BeSr₂Ba₂O₅ (#121) | DFT-r2SCAN | formation enthalpy -2.85 eV atom⁻¹
TeS2 (Ama2) | r2SCAN+rVV10 | formation enthalpy 0.07 eV atom⁻¹
RuNaO₃ (#148) | DFT-HSE06 | formation enthalpy -1.25 eV atom⁻¹
Ga₂CoO₅ (#12) | r2SCAN+U | formation enthalpy -1.64 eV atom⁻¹
VOSe (#11) | r2SCAN+rVV10 | formation enthalpy -1.55 eV atom⁻¹
CuNi3O4 (Cmmm) | r2SCAN+U | formation enthalpy -1.09 eV atom⁻¹
CoGe₇ (#166) | DFT-r2SCAN | formation enthalpy 0.01 eV atom⁻¹
ZrMgAs₂Se₆ (#164) | r2SCAN+rVV10 | formation enthalpy -0.79 eV atom⁻¹
YC₃N₅ (#1) | r2SCAN+rVV10 | formation enthalpy -0.52 eV atom⁻¹
CrAl₃O₆ (#155) | r2SCAN+U | formation enthalpy -3.13 eV atom⁻¹
YBiCo2Se5 (P1) | r2SCAN+rVV10 | formation enthalpy -0.79 eV atom⁻¹
VCaO₃F (#190) | DFT-r2SCAN | formation enthalpy -3.12 eV atom⁻¹